DFT results

| compound | symmetry | system | theory | remark | result |
|---|---|---|---|---|---|
| interstitial carbon near the interface between amorphous Al$_2$O$_3$ and the underlying amorphous InGaZnO$_4$ | - | 0.8 Å into the amorphous InGaZnO4 from interface 1, bonded to 1 Ga + 1 O at charge +2, Fermi level at the VBM of amorphous InGaZnO4, against graphite | HSE06 | one site in one model; not converged with the cell's size; not checked against measurements | ΔH$_f$ (q = +2) -2.81 eV |
| rutile GeO2 | P42/mnm | N on O's site next to interstitial H, charge +1, Cs symmetry, local vibrational mode: the highest of 3, mainly a stretch of O-H | RPBE at r²SCAN's lattice | rough, as the stretch pulls hard on its neighbours | ω$_{harm}$ 3150 cm⁻¹ |
| tantalum nitride (TaN) | P-62m | ε-phase, [10-10] tension, all other stress components relaxed | r2SCAN | - | true tensile stress at 15% strain 47.2 GPa; true tensile stress at 17.5% strain 50.6 GPa; true tensile stress at 20% strain 52.1 GPa; true tensile stress at 22.5% strain 51.8 GPa; true tensile stress at 25% strain 42.5 GPa |
| hexagonal La2O3 | P-3m1 | Y on La's site next to Y on La's site, charge +1, spin 1/2, about Cs symmetry, nucleus: La with 7 O at 2.37 to 2.71 Å, 4.34 Å from the atom with the most spin | HSE06 | the isotropic part lacks core polarization | eigenvalue of the ¹³⁹La hyperfine interaction tensor with the smallest absolute value 2.85 MHz; principal ¹³⁹La hyperfine coupling of second-largest magnitude 2.92 MHz; ¹³⁹La A-tensor principal component (largest in magnitude) 18.7 MHz |